Simulation summary

Q: What does r²SCAN give for orthorhombic Pr2Cd5 [Ibam, No. 72]?
A: The E_f is -0.34 eV per atom.